Simulation summary

OH-terminated α-cristobalite SiO2(101) with 4.9 single Si-OH groups per nm², band of the O-C stretch of CH3 bonded to O (the lower in wavenumber of 2 such; one mode per cell) at the reacting site after the step Hf-O-H* + Ti(OMe)4 → Hf-O-Ti(OMe)3* + MeOH (earlier: HfCl4 binds at O-H and loses Cl as HCl, then H2O replaces the grafted group's Cl with OH, releasing HCl (three times)), 1.6 nm² per periodic cell by PBEsol (remark: not checked against measurements; the product may have lower forms; rough, from few k-points) => infrared intensity per cell, sum of the two in-plane polarizations 220 km/mol
clean Si(100)-p(2×2) with buckled dimers, band of the skeletal bend at N bonded to two C, Hf and Si (mixed with the skeletal bend at Si bonded to N and three Si; Hf-N stretch of N bonded to two C, Hf and Si; one mode per cell) at the reacting site after the step Hf(NEtMe)4 → Hf(NEtMe)3* + NEtMe*, 1.2 nm² per periodic cell by r2SCAN+rVV10 (remark: not checked against measurements; the product may have lower forms) => IR band intensity per simulation cell (electric field along the surface normal) 0.1 km/mol
β-Si3N4(0001) (NH2: 6.0 nm⁻², NH: 6.0 nm⁻²), band of the antisymmetric deformation of CH3 bonded to O (4 modes per cell) at the reacting site after the step N-H* + Si(nPr)(OMe)3 → N-Si(nPr)(OMe)2* + MeOH, 1.5 nm² per periodic cell by rev-vdW-DF2 (remark: not checked against measurements; the product may have lower forms) => IR band intensity per simulation cell (electric field along the surface normal) 4.5 km/mol
clean Ru(0001), band of the Ru-F stretch of F bonded to Mo and Ru (mixed with the antisymmetric Mo-F stretch of F bonded to Mo and Ru; 3 modes per cell) at the reacting site after the step MoF6 → MoF5* + F*, 1.0 nm² per periodic cell by rev-vdW-DF2 (remark: not checked against measurements; the product may have lower forms) => IR band intensity per simulation cell (electric field along the surface normal) 13 km/mol
OH-covered monoclinic HfO2(-111) (2.3 terminal OH nm⁻², 2.3 bridging OH nm⁻²), band of the symmetric W-F stretch of F bonded to W (one mode per cell) at the reacting site after the step O-H* + WF6 → O-WF5* + HF, 1.3 nm² per periodic cell by rev-vdW-DF2 (remark: not checked against measurements; other bonds also changed, which the equation doesn't show; the product may have lower forms) => IR band intensity per simulation cell (electric field along the surface normal) 45 km/mol
hydroxylated α-Al2O3(1-102), with 4.1 terminal OH and 4.1 bridging OH per nm², band of the bend of OH bonded to three Al (mixed with the Al-O stretch of O bonded to three Al and Hf; the 4th highest in wavenumber of 4 such; one mode per cell) at the reacting site after the step O-H* + HfCl4 → O-HfCl3* + HCl, 1.2 nm² cell by PBEsol (remark: not checked against measurements; the product may have lower forms; less sure, as it couples to atoms that were held) => IR band intensity per simulation cell (electric field along the surface normal) 0.0 km/mol
a-InGaZnO4 with 6.9 surface OH sites per nm², band of the Si-O stretch of O bonded to Ga and Si (one mode per cell) at the reacting site after the step O-H* + Si(OEt)4 → O-Si(OEt)3* + EtOH, 1.2 nm² per periodic cell by PBEsol (remark: not checked against measurements; one small patch, and a learned potential made the glass; the product may have lower forms) => IR band intensity per simulation cell (electric field along the surface normal) 140 km/mol
clean Cu(111), band of the rock of CH3 bonded to C (mixed with the C-C stretch of CH3 bonded to C; one mode per cell) at the reacting site after the step EtSH → SEt* + H* (EtSH dissociates at a bond to H), 0.9 nm² per periodic cell by r2SCAN+rVV10 (remark: not checked against measurements; the product may have lower forms) => IR band intensity per simulation cell (electric field along the surface normal) 2.5 km/mol